{"formula": "SrSbSe2F", "sg": "P21/c, No. 14", "xc": "r²SCAN+rVV10", "ρ [g/cc]": 5.16, "ΔE vs. competing phases [meV/atom]": -15, "cohesive energy Ec [eV/atom]": 4.13}
{"formula": "ordered Hf0.5Zr0.5N", "sg": "P63/mmc, No. 194", "xc": "DFT-r2SCAN", "ρ [g/cc]": 10.40, "ΔE vs. competing phases [meV/atom]": -42, "cohesive energy Ec [eV/atom]": 7.38, "total density of states (TDOS) at EF [per eV per atom]": 0.06}
{"formula": "Zn3ONBr", "sg": "P3m1, No. 156", "xc": "r²SCAN+rVV10", "ρ [g/cc]": 5.55, "cohesive energy Ec [eV/atom]": 2.99}
{"formula": "Ga2Li3", "sg": "R-3m, No. 166", "xc": "DFT-r2SCAN", "ρ [g/cc]": 3.57, "ΔE vs. competing phases [meV/atom]": -3, "cohesive energy Ec [eV/atom]": 2.44, "total density of states (TDOS) at EF [per eV per atom]": 0.18}
{"formula": "KCo4(PO4)3", "sg": "Pnnm", "xc": "r²SCAN+U", "ρ [g/cc]": 3.78, "ΔE vs. competing phases [meV/atom]": 2}
{"formula": "ZnP3S3", "sg": "P-1, No. 2", "xc": "r²SCAN+rVV10", "ρ [g/cc]": 2.79, "ΔE vs. competing phases [meV/atom]": 33, "cohesive energy Ec [eV/atom]": 3.43}
{"formula": "cubic CsSrCl3", "sg": "Pm-3m", "xc": "r²SCAN+rVV10", "ρ [g/cc]": 3.05, "ΔE vs. competing phases [meV/atom]": 36, "cohesive energy Ec [eV/atom]": 4.01}
{"formula": "MgTaO5PF2", "sg": "Cmce, No. 64", "xc": "DFT-r2SCAN", "ρ [g/cc]": 4.68, "ΔE vs. competing phases [meV/atom]": 106, "cohesive energy Ec [eV/atom]": 5.91}
{"formula": "CsAcHg4", "sg": "P6/mmm", "xc": "DFT-r2SCAN", "ρ [g/cc]": 9.25, "ΔE vs. competing phases [meV/atom]": 8, "cohesive energy Ec [eV/atom]": 1.43, "total density of states (TDOS) at EF [per eV per atom]": 0.62}
{"formula": "ordered InI0.5Br0.5", "sg": "C2/m, No. 12", "xc": "DFT-r2SCAN", "ρ [g/cc]": 5.13, "ΔE vs. competing phases [meV/atom]": 3, "cohesive energy Ec [eV/atom]": 2.50}
{"formula": "BiPd2Sb", "sg": "P-6m2, No. 187", "xc": "DFT-r2SCAN", "ρ [g/cc]": 10.42, "ΔE vs. competing phases [meV/atom]": 12, "cohesive energy Ec [eV/atom]": 3.61, "total density of states (TDOS) at EF [per eV per atom]": 0.44}
{"formula": "ThTiBr4Cl4", "sg": "C2", "xc": "r²SCAN+rVV10", "ρ [g/cc]": 3.99, "ΔE vs. competing phases [meV/atom]": 91, "cohesive energy Ec [eV/atom]": 4.12}